First-principles data

| compound | system | theory | remark | non-dissociative adsorption energy (negative if bound) [eV] |
|---|---|---|---|---|
| pristine W(110) | H2O adsorbed on a full inhibitor layer of benzenethiol (bound by PhSH → C6H5S* + ½ H2; 2.0 per nm²), 1.48 nm² cell | r2SCAN+rVV10 | this method missed its lab check on layers' densities and losses | -0.35 |
| pristine Cu(111) | bis(acetylacetonato)dioxomolybdenum adsorbed, 1.48 nm² cell | optB88-vdW//r2SCAN+rVV10 | not checked against measurements | -1.62 |
| amorphous HfO₂ surface bearing 6.7 OH groups per nm² | tetrakis(dimethylamido)hafnium adsorbed on a full inhibitor layer of dichlorodimethylsilane (bound by SiMe2Cl2 + H* → SiC2H6Cl* + HCl; 3.3 per nm²), 1.19 nm² cell | optB88-vdW//r2SCAN+rVV10 | not checked against measurements; one patch of a glass that a learned potential made | -0.99 |
| bare Ru(0001) | tetraisopropoxohafnium adsorbed on a full inhibitor layer of (dimethylamino)trimethylsilane (bound by SiMe3(NMe2) → SiC5H14N* + ½ H2; 1.9 per nm²), 1.57 nm² cell | rev-vdW-DF2//r2SCAN+rVV10 | not checked against measurements | -0.75 |
| bare TiN(100) surface | WCl5 adsorbed on a full inhibitor layer of bis(dimethylamino)dimethylsilane (bound by SiMe2(NMe2)2 → SiC4H12N* + C2H6N*; 1.1 per nm²), 1.78 nm² cell | rev-vdW-DF2//r2SCAN+rVV10 | not checked against measurements; its electronic state is in doubt | -2.61 |
| amorphous Al2O3 with 7.2 OH per nm², carrying the product of O-H* + CoCp(CO)2 → O-Co(CO)2* + CpH | H2 adsorbed, 1.11 nm² cell | rev-vdW-DF2//r2SCAN+rVV10 | not checked against measurements; one patch of a glass that a learned potential made; the slab has a lower form | -0.08 |
| alpha-cristobalite SiO₂(101) with 4.9 surface Si-H sites/nm² | Mo(CO)6 adsorbed, 1.63 nm² cell | ωB97M-V//r2SCAN+rVV10 | not checked against measurements | -0.44 |
| Cu2O(100) with 5.6 bridging OH per nm² (a model of copper's native oxide) | bis(acetylacetonato)dioxomolybdenum adsorbed, 1.43 nm² cell | r2SCAN+rVV10 | not checked against measurements; crowded by its periodic images | -1.70 |
| β-Si3N4(0001) with 6.0 OH and 6.0 NH per nm², carrying the product of O-H* + Mo(NtBu)2(NMe2)2 → O-Mo(NtBu)2(NMe2)* + HNMe2 | H2 adsorbed, 1.50 nm² cell | rev-vdW-DF2//r2SCAN+rVV10 | not checked against measurements; the precursor's own reaction is doubtful; the slab has a lower form | -0.11 |